Relaxed structures from a DFT study of these cases:
- (cyclopentadienyl)tris(dimethylamido)hafnium adsorbed on β-Si3N4(0001) with 6.0 Cl and 6.0 NH per nm²
- the reaction Cl* + HfCp(NMe2)3 → NMe2* + Hf(C5H5)Cl(NMe2)2 (HfCp(NMe2)3 = (cyclopentadienyl)tris(dimethylamido)hafnium) on β-Si3N4(0001) with 6.0 Cl and 6.0 NH per nm²
- the reaction N-H* + HfCp(NMe2)3 → N-Hf(C5H5)(NMe2)2* + HNMe2 (HfCp(NMe2)3 = (cyclopentadienyl)tris(dimethylamido)hafnium) on β-Si3N4(0001) with 6.0 Cl and 6.0 NH per nm²

They can include metastable forms and reference structures, such as a clean host or a free molecule. Learned potentials proposed many of the starting structures, and made any amorphous part.

A slab (C11Cl9H50HfN63Si45), relaxed in r2SCAN+rVV10 with the first 60 atoms held:
179
Lattice="13.1581 0 0 -6.5791 11.3953 0 0 0 30" pbc="T T F"
H 10.907 0.976 6
H 6.859 1.361 6
H 1.971 1.461 6
H 4.328 4.775 6
H 0.28 5.159 6
H 8.55 5.26 6
H -2.251 8.573 6
H 6.859 8.958 6
H 1.971 9.058 6
H 4.546 1.866 6.36
H -0.657 2.727 6.36
H 9.268 3.005 6.359
H -2.033 5.664 6.36
H 5.922 6.525 6.36
H 2.69 6.803 6.359
H 4.546 9.463 6.36
H -0.657 10.323 6.36
H -3.89 10.602 6.359
N 8.772 0 7.197
Si 10.487 0.212 7.197
Si 7.731 1.378 7.197
Si 1.52 2.207 7.197
N -0.203 2.392 7.197
N 4.609 2.426 7.197
N 8.752 2.779 7.197
N 2.193 3.798 7.197
Si 3.908 4.011 7.197
Si 1.152 5.177 7.197
Si 8.099 6.006 7.197
N -1.97 6.225 7.197
N 6.376 6.19 7.197
N 2.173 6.577 7.197
N -4.386 7.597 7.197
Si -2.672 7.809 7.197
Si 7.731 8.975 7.197
Si 1.52 9.804 7.197
N -0.203 9.989 7.197
N 4.609 10.023 7.197
N -4.406 10.375 7.197
N 4.386 0 8.649
N 10.985 1.02 8.649
N 1.97 1.372 8.649
N 6.782 1.406 8.649
Si 5.059 1.591 8.649
Si -1.152 2.42 8.649
Si 9.251 3.586 8.649
N -2.193 3.798 8.649
N 4.406 4.818 8.649
N 0.203 5.205 8.649
N 8.549 5.171 8.649
Si -1.52 5.39 8.649
Si 5.427 6.218 8.649
Si 2.672 7.384 8.649
N 4.386 7.597 8.649
N -2.173 8.617 8.649
N 1.97 8.969 8.649
N 6.782 9.003 8.649
Si 5.059 9.188 8.649
Si -1.152 10.017 8.649
Si -3.908 11.183 8.649
N 8.772 0.001 10.105
Si 10.489 0.206 10.098
Si 7.736 1.385 10.098
Si 1.512 2.21 10.097
N -0.215 2.391 10.098
N 4.617 2.418 10.097
N 8.755 2.791 10.099
N 2.193 3.799 10.105
Si 3.909 4.003 10.098
Si 1.156 5.183 10.1
Si 8.092 6.008 10.098
N -1.962 6.216 10.1
N 6.365 6.187 10.096
N 2.176 6.588 10.098
N -4.386 7.597 10.105
Si -2.669 7.801 10.099
Si 7.736 8.98 10.098
Si 1.512 9.807 10.097
N -0.215 9.987 10.097
N 4.617 10.016 10.097
N -4.403 10.386 10.097
N 1.981 1.383 11.549
N 4.391 4.823 11.549
N 1.982 8.981 11.549
N 6.786 8.986 11.55
N 4.385 -0.001 11.646
N 10.971 1.026 11.551
N 6.787 1.391 11.551
Si 5.07 1.586 11.556
Si -1.159 2.415 11.559
Si 9.25 3.598 11.559
N 0.209 5.19 11.555
N 8.561 5.183 11.552
Si -1.507 5.388 11.563
Si 5.417 6.213 11.554
Si 2.669 7.396 11.558
N 4.384 7.597 11.643
N -2.189 8.621 11.551
Si 5.069 9.183 11.555
Si -1.161 10.009 11.557
Si -3.91 11.193 11.557
N -2.192 3.8 11.65
N -0.14 2.395 12.924
N 4.579 2.477 12.92
N 8.724 2.727 12.924
N 6.434 6.199 12.918
N -1.996 6.279 12.931
N 2.147 6.525 12.925
N -0.141 9.993 12.92
N 4.576 10.074 12.919
N -4.438 10.32 12.92
Si 10.467 0.218 12.991
Si 7.736 1.359 12.993
Si 1.539 2.223 12.99
Si 3.889 4.015 12.99
Si 1.159 5.156 13
Si 8.111 6.022 12.992
Si -2.693 7.818 12.995
Si 7.734 8.952 12.992
Si 1.537 9.824 12.989
N 8.774 0.004 13.056
N 2.197 3.798 13.06
N -4.385 7.596 13.062
H 4.58 1.949 13.784
H -0.593 2.679 13.784
H 9.179 2.993 13.789
H -1.991 5.752 13.796
H 5.978 6.465 13.781
H 2.601 6.791 13.79
H 4.578 9.547 13.784
H -0.597 10.259 13.784
H -3.974 10.579 13.782
Cl 10.975 1.084 14.798
Cl 2.057 1.341 14.788
Cl 6.726 1.353 14.798
Cl 4.401 4.886 14.795
Cl 0.169 5.145 14.815
Cl 8.596 5.146 14.797
Cl -2.194 8.716 14.792
Cl 6.722 8.948 14.797
Cl 2.045 8.957 14.794
H 10.854 3.697 16.144
H -2.122 6.167 16.352
H 2.538 6.83 16.518
H 0.168 2.144 17.04
H 2.489 3.446 16.976
C 10.85 3.683 17.247
C -2.067 6.03 17.441
H 3.126 5.468 17.47
C 2.67 6.452 17.544
H 0.676 8.265 17.54
H 11.197 2.702 17.571
H 9.798 3.784 17.557
N -1.497 4.741 17.794
H -3.09 6.138 17.832
H -1.472 6.856 17.84
C 0.718 2.486 17.904
C 1.947 3.176 17.87
H 3.39 7.123 18.038
N 1.417 6.406 18.265
C 0.94 7.763 18.484
Hf 0.245 4.819 18.864
H 1.715 8.377 18.969
H 0.062 7.771 19.132
C 2.327 3.459 19.205
C 0.329 2.342 19.256
H 3.214 3.991 19.515
H -0.575 1.87 19.614
C 1.329 2.938 20.064
H -2.525 5.19 20.326
N -0.491 5.605 20.595
H 1.324 2.994 21.142
C -1.85 5.578 21.09
H 1.445 6.152 21.205
H -2.192 6.587 21.37
C 0.423 6.122 21.593
H 0.155 7.147 21.89
H -1.95 4.948 21.987
H 0.426 5.51 22.509

A slab (C11Cl9H50HfN63Si45), relaxed in r2SCAN+rVV10 with the first 60 atoms held:
179
Lattice="13.1581 0 0 -6.5791 11.3953 0 0 0 30" pbc="T T F"
H 10.907 0.976 6
H 6.859 1.361 6
H 1.971 1.461 6
H 4.328 4.775 6
H 0.28 5.159 6
H 8.55 5.26 6
H -2.251 8.573 6
H 6.859 8.958 6
H 1.971 9.058 6
H 4.546 1.866 6.36
H -0.657 2.727 6.36
H 9.268 3.005 6.359
H -2.033 5.664 6.36
H 5.922 6.525 6.36
H 2.69 6.803 6.359
H 4.546 9.463 6.36
H -0.657 10.323 6.36
H -3.89 10.602 6.359
N 8.772 0 7.197
Si 10.487 0.212 7.197
Si 7.731 1.378 7.197
Si 1.52 2.207 7.197
N -0.203 2.392 7.197
N 4.609 2.426 7.197
N 8.752 2.779 7.197
N 2.193 3.798 7.197
Si 3.908 4.011 7.197
Si 1.152 5.177 7.197
Si 8.099 6.006 7.197
N -1.97 6.225 7.197
N 6.376 6.19 7.197
N 2.173 6.577 7.197
N -4.386 7.597 7.197
Si -2.672 7.809 7.197
Si 7.731 8.975 7.197
Si 1.52 9.804 7.197
N -0.203 9.989 7.197
N 4.609 10.023 7.197
N -4.406 10.375 7.197
N 4.386 0 8.649
N 10.985 1.02 8.649
N 1.97 1.372 8.649
N 6.782 1.406 8.649
Si 5.059 1.591 8.649
Si -1.152 2.42 8.649
Si 9.251 3.586 8.649
N -2.193 3.798 8.649
N 4.406 4.818 8.649
N 0.203 5.205 8.649
N 8.549 5.171 8.649
Si -1.52 5.39 8.649
Si 5.427 6.218 8.649
Si 2.672 7.384 8.649
N 4.386 7.597 8.649
N -2.173 8.617 8.649
N 1.97 8.969 8.649
N 6.782 9.003 8.649
Si 5.059 9.188 8.649
Si -1.152 10.017 8.649
Si -3.908 11.183 8.649
N 8.772 -0.001 10.104
Si 10.489 0.205 10.098
Si 7.736 1.384 10.097
Si 1.512 2.21 10.097
N -0.215 2.389 10.097
N 4.618 2.419 10.098
N 8.755 2.79 10.097
N 2.193 3.799 10.104
Si 3.91 4.004 10.1
Si 1.157 5.183 10.097
Si 8.091 6.008 10.099
N -1.962 6.217 10.097
N 6.363 6.186 10.1
N 2.177 6.588 10.098
N -4.387 7.597 10.104
Si -2.67 7.803 10.098
Si 7.736 8.981 10.098
Si 1.513 9.805 10.098
N -0.214 9.985 10.097
N 4.618 10.014 10.099
N -4.404 10.386 10.096
N 1.981 1.383 11.549
N 6.787 1.39 11.55
N 0.207 5.19 11.549
N -2.19 8.623 11.55
N 4.387 0.002 11.642
N 10.97 1.023 11.551
Si 5.071 1.588 11.558
Si -1.162 2.413 11.556
Si 9.248 3.597 11.557
N -2.194 3.8 11.646
N 4.389 4.821 11.555
N 8.56 5.182 11.551
Si -1.51 5.387 11.556
Si 5.419 6.208 11.563
Si 2.67 7.394 11.559
N 1.981 8.978 11.551
N 6.787 8.987 11.552
Si 5.07 9.182 11.559
Si -1.162 10.011 11.555
Si -3.907 11.195 11.554
N 4.387 7.595 11.65
N -0.145 2.394 12.92
N 4.577 2.476 12.925
N 8.725 2.722 12.92
N 6.436 6.186 12.931
N -2.001 6.28 12.92
N 2.144 6.521 12.924
N -0.144 9.993 12.919
N 4.578 10.073 12.924
N -4.426 10.321 12.917
Si 10.467 0.217 12.993
Si 7.739 1.354 12.989
Si 1.533 2.222 12.99
Si 3.886 4.015 13
Si 1.156 5.153 12.99
Si 8.116 6.02 12.995
Si -2.694 7.818 12.992
Si 7.739 8.958 12.992
Si 1.533 9.819 12.99
N 2.191 3.796 13.061
N -4.387 7.597 13.062
N 2.195 11.392 13.056
H 4.583 1.949 13.79
H -0.602 2.655 13.784
H 9.183 2.984 13.783
H -2.01 5.749 13.782
H 5.978 6.446 13.796
H 2.615 6.773 13.785
H 4.579 9.546 13.789
H -0.601 10.254 13.783
H -3.969 10.584 13.781
Cl 10.967 1.094 14.799
Cl 2.028 1.342 14.795
Cl 6.735 1.348 14.794
Cl 4.372 4.877 14.815
Cl 0.134 5.146 14.789
Cl 8.644 5.14 14.792
Cl -2.191 8.696 14.797
Cl 2.026 8.947 14.798
Cl 6.741 8.979 14.797
H 4.348 7.737 16.105
H 6.415 6.36 16.342
H 4.611 2.027 16.485
H 1.728 3.728 17.01
H 1.779 6.389 17.029
C 4.343 7.77 17.208
C 6.267 6.409 17.43
C 4.25 2.087 17.524
H 3.166 2.172 17.485
H 6.814 2.946 17.463
H 3.321 7.962 17.533
H 4.955 8.639 17.496
N 4.864 6.554 17.778
H 6.861 7.258 17.799
C 1.781 4.347 17.893
H 6.695 5.498 17.855
C 1.806 5.756 17.903
H 4.498 1.126 18.002
N 4.846 3.194 18.238
C 6.268 2.939 18.419
H 6.432 1.952 18.877
Hf 4.068 5.002 18.851
H 6.72 3.685 19.076
C 1.85 3.899 19.236
C 1.894 6.187 19.247
H 1.866 2.869 19.563
H 1.95 7.212 19.587
C 1.913 5.037 20.075
H 5.761 7.219 20.321
N 5.132 5.24 20.575
C 5.75 6.443 21.086
H 4.678 3.274 21.165
H 1.978 5.031 21.152
H 6.789 6.254 21.4
C 5.129 4.185 21.569
H 6.152 3.933 21.887
H 5.219 6.838 21.967
H 4.57 4.469 22.474

A slab (C11Cl9H50HfN63Si45), relaxed in r2SCAN+rVV10 with the first 60 atoms held:
179
Lattice="13.1581 0 0 -6.5791 11.3953 0 0 0 30" pbc="T T F"
H 10.907 0.976 6
H 6.859 1.361 6
H 1.971 1.461 6
H 4.328 4.775 6
H 0.28 5.159 6
H 8.55 5.26 6
H -2.251 8.573 6
H 6.859 8.958 6
H 1.971 9.058 6
H 4.546 1.866 6.36
H -0.657 2.727 6.36
H 9.268 3.005 6.359
H -2.033 5.664 6.36
H 5.922 6.525 6.36
H 2.69 6.803 6.359
H 4.546 9.463 6.36
H -0.657 10.323 6.36
H -3.89 10.602 6.359
N 8.772 0 7.197
Si 10.487 0.212 7.197
Si 7.731 1.378 7.197
Si 1.52 2.207 7.197
N -0.203 2.392 7.197
N 4.609 2.426 7.197
N 8.752 2.779 7.197
N 2.193 3.798 7.197
Si 3.908 4.011 7.197
Si 1.152 5.177 7.197
Si 8.099 6.006 7.197
N -1.97 6.225 7.197
N 6.376 6.19 7.197
N 2.173 6.577 7.197
N -4.386 7.597 7.197
Si -2.672 7.809 7.197
Si 7.731 8.975 7.197
Si 1.52 9.804 7.197
N -0.203 9.989 7.197
N 4.609 10.023 7.197
N -4.406 10.375 7.197
N 4.386 0 8.649
N 10.985 1.02 8.649
N 1.97 1.372 8.649
N 6.782 1.406 8.649
Si 5.059 1.591 8.649
Si -1.152 2.42 8.649
Si 9.251 3.586 8.649
N -2.193 3.798 8.649
N 4.406 4.818 8.649
N 0.203 5.205 8.649
N 8.549 5.171 8.649
Si -1.52 5.39 8.649
Si 5.427 6.218 8.649
Si 2.672 7.384 8.649
N 4.386 7.597 8.649
N -2.173 8.617 8.649
N 1.97 8.969 8.649
N 6.782 9.003 8.649
Si 5.059 9.188 8.649
Si -1.152 10.017 8.649
Si -3.908 11.183 8.649
N 8.772 0 10.105
Si 10.488 0.205 10.098
Si 7.735 1.384 10.1
Si 1.512 2.209 10.098
N -0.215 2.389 10.097
N 4.618 2.418 10.1
N 8.753 2.79 10.098
N 2.193 3.798 10.105
Si 3.91 4.003 10.099
Si 1.157 5.182 10.098
Si 8.091 6.009 10.097
N -1.961 6.218 10.096
N 6.364 6.187 10.098
N 2.176 6.588 10.098
N -4.386 7.598 10.103
Si -2.669 7.803 10.098
Si 7.736 8.982 10.098
Si 1.512 9.806 10.098
N -0.214 9.986 10.098
N 4.617 10.015 10.097
N -4.403 10.388 10.099
N 10.968 1.026 11.55
N 0.206 5.188 11.55
N 8.561 5.184 11.548
N -2.188 8.623 11.549
N 1.983 8.98 11.55
N 4.387 0 11.649
N 1.981 1.384 11.551
N 6.787 1.39 11.554
Si 5.071 1.588 11.561
Si -1.163 2.415 11.554
Si 9.246 3.598 11.558
N 10.962 3.799 11.643
N 4.39 4.822 11.553
Si -1.51 5.385 11.555
Si 5.42 6.209 11.559
Si 2.67 7.394 11.558
N 4.387 7.595 11.648
N 6.787 8.988 11.551
Si 5.07 9.183 11.556
Si -1.159 10.011 11.558
Si -3.909 11.195 11.559
N -0.147 2.401 12.917
N 4.58 2.477 12.928
N 8.721 2.728 12.926
N 6.439 6.189 12.924
N -2.001 6.277 12.918
N 2.142 6.523 12.922
N -0.14 9.99 12.924
N 4.578 10.074 12.92
N -4.434 10.326 12.925
Si 10.467 0.218 12.99
Si 7.735 1.358 12.999
Si 1.53 2.224 12.992
Si 3.885 4.016 12.995
Si 1.155 5.154 12.992
Si 8.119 6.027 12.988
Si -2.691 7.815 12.989
Si 7.737 8.958 12.993
Si 1.539 9.821 12.991
N 8.774 0.001 13.062
N 2.192 3.798 13.059
N -4.385 7.602 13.053
H 4.583 1.951 13.794
H -0.603 2.664 13.781
H 9.174 2.997 13.79
H -2.001 5.75 13.782
H 5.984 6.457 13.787
H 2.602 6.783 13.785
H 4.582 9.549 13.785
H -0.595 10.272 13.784
H -3.977 10.59 13.789
Cl 10.981 1.086 14.797
Cl 6.736 1.345 14.811
Cl 2.013 1.352 14.797
Cl 4.386 4.892 14.802
Cl 0.144 5.151 14.797
Cl 8.649 5.165 14.788
Cl -2.186 8.68 14.795
Cl 2.061 8.944 14.791
Cl 6.727 8.949 14.798
H 4.278 0.061 16.078
H 9.084 2.777 16.396
H 6.763 3.816 16.552
H 0.367 9.767 17.031
H 3.759 2.421 17.121
C -2.271 11.152 17.138
H -1.674 10.244 17.201
H 2.588 11.223 17.169
H -3.304 10.889 17.416
C 9.053 2.757 17.497
C 6.885 3.713 17.639
H 9.718 1.961 17.832
H 9.47 3.714 17.845
C 0.81 10.145 17.939
N 4.833 0.796 17.993
N 7.711 2.567 17.989
H 7.33 4.648 18.013
C 1.993 10.906 18.013
C 3.87 1.885 18.076
H 5.887 3.633 18.077
H 2.873 1.504 18.347
H 4.163 2.608 18.84
Hf 6.688 1.036 18.873
C 0.316 9.966 19.255
C 2.238 11.204 19.375
H -0.583 9.434 19.53
H 9.638 0.393 19.763
C 1.206 10.613 20.146
N 6.11 1.983 20.584
H 7.456 3.585 20.573
H 4.646 0.514 20.925
C 6.71 3.131 21.226
H 1.108 10.663 21.22
C 5.1 1.374 21.425
H 5.954 3.893 21.469
H 4.291 2.083 21.658
H 7.204 2.861 22.173
H 5.514 1.029 22.386

A slab (C11Cl9H50HfN63Si45), relaxed in r2SCAN+rVV10 with the first 60 atoms held:
179
Lattice="13.1581 0 0 -6.5791 11.3953 0 0 0 30" pbc="T T F"
H 10.907 0.976 6
H 6.859 1.361 6
H 1.971 1.461 6
H 4.328 4.775 6
H 0.28 5.159 6
H 8.55 5.26 6
H -2.251 8.573 6
H 6.859 8.958 6
H 1.971 9.058 6
H 4.546 1.866 6.36
H -0.657 2.727 6.36
H 9.268 3.005 6.359
H -2.033 5.664 6.36
H 5.922 6.525 6.36
H 2.69 6.803 6.359
H 4.546 9.463 6.36
H -0.657 10.323 6.36
H -3.89 10.602 6.359
N 8.772 0 7.197
Si 10.487 0.212 7.197
Si 7.731 1.378 7.197
Si 1.52 2.207 7.197
N -0.203 2.392 7.197
N 4.609 2.426 7.197
N 8.752 2.779 7.197
N 2.193 3.798 7.197
Si 3.908 4.011 7.197
Si 1.152 5.177 7.197
Si 8.099 6.006 7.197
N -1.97 6.225 7.197
N 6.376 6.19 7.197
N 2.173 6.577 7.197
N -4.386 7.597 7.197
Si -2.672 7.809 7.197
Si 7.731 8.975 7.197
Si 1.52 9.804 7.197
N -0.203 9.989 7.197
N 4.609 10.023 7.197
N -4.406 10.375 7.197
N 4.386 0 8.649
N 10.985 1.02 8.649
N 1.97 1.372 8.649
N 6.782 1.406 8.649
Si 5.059 1.591 8.649
Si -1.152 2.42 8.649
Si 9.251 3.586 8.649
N -2.193 3.798 8.649
N 4.406 4.818 8.649
N 0.203 5.205 8.649
N 8.549 5.171 8.649
Si -1.52 5.39 8.649
Si 5.427 6.218 8.649
Si 2.672 7.384 8.649
N 4.386 7.597 8.649
N -2.173 8.617 8.649
N 1.97 8.969 8.649
N 6.782 9.003 8.649
Si 5.059 9.188 8.649
Si -1.152 10.017 8.649
Si -3.908 11.183 8.649
N 8.772 0.001 10.105
Si 10.488 0.206 10.098
Si 7.736 1.384 10.099
Si 1.513 2.209 10.098
N -0.214 2.389 10.098
N 4.618 2.419 10.098
N 8.755 2.79 10.098
N 2.193 3.798 10.105
Si 3.91 4.004 10.099
Si 1.157 5.182 10.097
Si 8.091 6.007 10.099
N -1.962 6.217 10.098
N 6.364 6.186 10.098
N 2.176 6.588 10.097
N -4.386 7.597 10.106
Si -2.67 7.802 10.098
Si 7.736 8.98 10.098
Si 1.513 9.807 10.098
N -0.214 9.986 10.098
N 4.617 10.016 10.097
N -4.403 10.386 10.097
N 1.984 1.383 11.549
N 0.207 5.189 11.55
N 1.983 8.981 11.549
N 6.785 8.986 11.55
N 4.387 -0.001 11.649
N 10.969 1.027 11.55
N 6.786 1.389 11.552
Si 5.07 1.587 11.558
Si -1.16 2.414 11.557
Si 9.248 3.597 11.559
N -2.193 3.799 11.649
N 4.388 4.824 11.551
N 8.56 5.182 11.552
Si -1.51 5.386 11.558
Si 5.417 6.212 11.556
Si 2.67 7.396 11.556
N 4.385 7.598 11.645
N -2.188 8.62 11.552
Si 5.069 9.185 11.556
Si -1.159 10.009 11.559
Si -3.908 11.192 11.557
N -0.14 2.392 12.922
N 4.579 2.48 12.922
N 8.723 2.725 12.924
N 6.433 6.194 12.921
N -2.002 6.277 12.924
N 2.144 6.524 12.921
N -0.139 9.986 12.924
N 4.58 10.078 12.921
N -4.435 10.318 12.92
Si 10.466 0.221 12.992
Si 7.736 1.357 12.994
Si 1.539 2.222 12.99
Si 3.886 4.019 12.994
Si 1.158 5.155 12.99
Si 8.111 6.018 12.996
Si -2.697 7.815 12.992
Si 7.734 8.951 12.992
Si 1.541 9.82 12.991
N 8.773 0.002 13.06
N 2.193 3.798 13.062
N 8.77 7.595 13.06
H 4.583 1.954 13.787
H -0.597 2.66 13.784
H 9.165 3.001 13.792
H -2.031 5.737 13.781
H 5.975 6.451 13.787
H 2.602 6.785 13.785
H 4.581 9.551 13.785
H -0.593 10.261 13.786
H -3.98 10.582 13.784
Cl 10.971 1.093 14.8
Cl 2.053 1.339 14.788
Cl 6.724 1.35 14.798
Cl 4.385 4.894 14.801
Cl 8.617 5.148 14.795
Cl 0.149 5.164 14.795
Cl -2.194 8.695 14.799
Cl 2.065 8.949 14.792
Cl 6.724 8.95 14.798
H -1.709 3.522 16.433
H -2.021 6.193 16.529
H 2.135 6.323 16.677
H 0.146 7.807 16.715
H 0.587 3.137 16.933
C -2.125 4.086 17.254
C -2.296 5.49 17.3
H 2.052 2.479 17.65
H 0.533 1.573 17.771
C 0.966 2.586 17.798
C 2.019 6.18 17.763
C 0.162 7.669 17.807
H 2.376 5.18 18.014
N 0.64 6.352 18.177
H -0.848 7.846 18.182
H 0.809 8.455 18.223
H 2.675 6.913 18.256
C 10.557 3.545 18.473
C -2.873 5.818 18.546
H 10.558 2.5 18.743
H -3.124 6.81 18.889
N 0.678 3.282 19.034
Hf -0.522 4.926 19.059
C 10.101 4.616 19.273
H 2.36 2.504 20.041
C 1.271 2.599 20.164
H 0.872 1.578 20.279
H 9.682 4.538 20.264
H 0.664 7.215 20.804
N -0.443 5.451 21.024
H 1.082 3.148 21.086
H -1.524 3.752 21.64
C 0.139 6.656 21.578
C -1.124 4.685 22.046
H -0.627 7.312 22.021
H 0.858 6.419 22.377
H -1.961 5.242 22.498
H -0.437 4.415 22.863

A slab (C11Cl9H50HfN63Si45), relaxed in r2SCAN+rVV10 with the first 60 atoms held:
179
Lattice="13.1581 0 0 -6.5791 11.3953 0 0 0 30" pbc="T T F"
H 10.907 0.976 6
H 6.859 1.361 6
H 1.971 1.461 6
H 4.328 4.775 6
H 0.28 5.159 6
H 8.55 5.26 6
H -2.251 8.573 6
H 6.859 8.958 6
H 1.971 9.058 6
H 4.546 1.866 6.36
H -0.657 2.727 6.36
H 9.268 3.005 6.359
H -2.033 5.664 6.36
H 5.922 6.525 6.36
H 2.69 6.803 6.359
H 4.546 9.463 6.36
H -0.657 10.323 6.36
H -3.89 10.602 6.359
N 8.772 0 7.197
Si 10.487 0.212 7.197
Si 7.731 1.378 7.197
Si 1.52 2.207 7.197
N -0.203 2.392 7.197
N 4.609 2.426 7.197
N 8.752 2.779 7.197
N 2.193 3.798 7.197
Si 3.908 4.011 7.197
Si 1.152 5.177 7.197
Si 8.099 6.006 7.197
N -1.97 6.225 7.197
N 6.376 6.19 7.197
N 2.173 6.577 7.197
N -4.386 7.597 7.197
Si -2.672 7.809 7.197
Si 7.731 8.975 7.197
Si 1.52 9.804 7.197
N -0.203 9.989 7.197
N 4.609 10.023 7.197
N -4.406 10.375 7.197
N 4.386 0 8.649
N 10.985 1.02 8.649
N 1.97 1.372 8.649
N 6.782 1.406 8.649
Si 5.059 1.591 8.649
Si -1.152 2.42 8.649
Si 9.251 3.586 8.649
N -2.193 3.798 8.649
N 4.406 4.818 8.649
N 0.203 5.205 8.649
N 8.549 5.171 8.649
Si -1.52 5.39 8.649
Si 5.427 6.218 8.649
Si 2.672 7.384 8.649
N 4.386 7.597 8.649
N -2.173 8.617 8.649
N 1.97 8.969 8.649
N 6.782 9.003 8.649
Si 5.059 9.188 8.649
Si -1.152 10.017 8.649
Si -3.908 11.183 8.649
N 8.772 0 10.104
Si 10.488 0.205 10.097
Si 7.735 1.384 10.098
Si 1.513 2.209 10.099
N -0.214 2.39 10.096
N 4.618 2.418 10.099
N 8.753 2.79 10.097
N 2.193 3.798 10.105
Si 3.91 4.004 10.099
Si 1.157 5.182 10.098
Si 8.091 6.008 10.098
N -1.963 6.217 10.097
N 6.364 6.187 10.098
N 2.178 6.587 10.098
N -4.386 7.597 10.104
Si -2.67 7.803 10.098
Si 7.736 8.981 10.098
Si 1.512 9.806 10.098
N -0.215 9.987 10.098
N 4.617 10.015 10.098
N -4.403 10.387 10.099
N 10.969 1.026 11.548
N 0.206 5.189 11.548
N 1.98 1.384 11.552
N 6.786 1.389 11.551
Si 5.07 1.588 11.56
Si -1.163 2.415 11.553
Si 9.247 3.597 11.556
N 10.963 3.799 11.642
N 4.39 4.823 11.552
N 8.56 5.182 11.55
Si -1.51 5.385 11.555
Si 5.42 6.211 11.558
Si 2.671 7.395 11.557
N 4.387 7.597 11.649
N -2.189 8.622 11.551
N 1.984 8.98 11.55
N 6.788 8.987 11.551
Si 5.071 9.185 11.559
Si -1.16 10.01 11.559
Si -3.91 11.195 11.56
N 4.386 0.001 11.65
N -0.147 2.4 12.917
N 4.577 2.48 12.927
N 8.722 2.725 12.921
N 6.438 6.19 12.923
N -2.003 6.274 12.919
N 2.141 6.524 12.921
N -0.141 9.988 12.924
N 4.584 10.08 12.924
N -4.435 10.324 12.927
Si 10.466 0.221 12.989
Si 7.738 1.355 12.991
Si 1.531 2.223 12.994
Si 3.882 4.018 12.993
Si 1.154 5.156 12.991
Si 8.117 6.021 12.993
Si -2.691 7.814 12.993
Si 7.739 8.953 12.992
Si 1.538 9.818 12.993
N 2.191 3.799 13.06
N -4.384 7.596 13.058
N 2.196 11.394 13.057
H 4.57 1.949 13.79
H -0.603 2.674 13.778
H 9.177 2.991 13.785
H -1.996 5.749 13.784
H 5.983 6.461 13.785
H 2.596 6.789 13.786
H 4.581 9.552 13.788
H -0.597 10.252 13.788
H -3.984 10.591 13.793
Cl 10.963 1.107 14.793
Cl 6.732 1.346 14.796
Cl 2.012 1.359 14.804
Cl 4.38 4.907 14.797
Cl 8.628 5.147 14.797
Cl 0.142 5.152 14.794
Cl -2.184 8.679 14.799
Cl 2.053 8.947 14.797
Cl 6.73 8.942 14.798
H -2.521 11.313 16.153
H 4.536 2.288 16.442
H -0.284 2.583 16.794
H 2.109 3.763 16.9
H 5.754 10.426 16.991
C -2.703 11.21 17.235
H -3.477 10.451 17.365
C 4.471 2.091 17.524
H 11.973 0.647 17.595
C 0.21 2.923 17.692
C 1.474 3.548 17.747
H -1.77 10.828 17.677
N 3.483 1.079 17.822
H 5.475 1.779 17.852
C 5.759 11.061 17.889
H 4.242 3.036 18.018
H 7.614 9.14 18.011
N -6.08 11.141 18.476
H 5.034 10.624 18.594
Hf 1.762 1.3 18.909
C -5.646 9.81 18.879
C -0.279 2.8 19.017
C 1.776 3.802 19.105
H -1.216 2.351 19.311
H -4.683 9.848 19.393
H 2.676 4.262 19.486
H 6.786 9.347 19.564
C 0.689 3.343 19.891
H 4.507 0.813 20.393
N 2.447 0.73 20.747
H 0.621 3.39 20.967
C 3.811 0.667 21.22
H 0.475 0.532 21.449
H -2.549 11.087 21.682
C 1.504 0.506 21.822
H 4.02 1.433 21.984
H -4.923 10.918 22.292
H 1.592 1.263 22.619
